{"compound": "bulk HfF4", "space_group": "C2/c", "system": "etch reaction HfF4(s) + 3 H(Me2amd)(g) → HfF(Me2amd)3(g) + 3 HF(g) (Me2amd = N,N'-dimethylacetamidinate)", "method": "r2SCAN+rVV10", "net reaction energy per atom removed [eV]": 3.97}
{"compound": "fluorinated α-Al2O3(0001), θ(F) = 15.3 nm⁻²", "system": "reaction Al* + 3 F* + PMe3(g) → Al vacancy + AlF3(PMe3)(g) at a top Al atom (originally bonded to 3 O and 3 F), 1.37 nm² slab cell", "method": "rev-vdW-DF2//r2SCAN+rVV10", "remark": "not checked against measurements", "net reaction energy per atom removed [eV]": 2.50}
{"compound": "α-AlF3(01-12) with an added AlF3 monomer", "system": "reaction Al* + 3 F* + SiBr4(g) → AlF2Br(g) + SiFBr3(g) at the added Al atom (originally bonded to 5 F), 1.92 nm² slab cell", "method": "RPBE//r2SCAN+rVV10", "remark": "r2SCAN+rVV10 missed its lab check on which materials etch", "net reaction energy per atom removed [eV]": 1.55}
{"compound": "(0001) facet of LaF3", "system": "reaction La* + 3 F* + SiH4(g) → La vacancy + LaHF2(g) + SiH3F(g) at a top La atom (originally bonded to 9 F), 1.33 nm² slab cell", "method": "r2SCAN+rVV10", "remark": "this method missed its lab check on which materials etch", "net reaction energy per atom removed [eV]": 7.65}